According to r²SCAN with the gap of HSE06, with independent particles, SrLaNb2O3N3 [P1] has a max. principal RI (λ = 633 nm) of 2.91.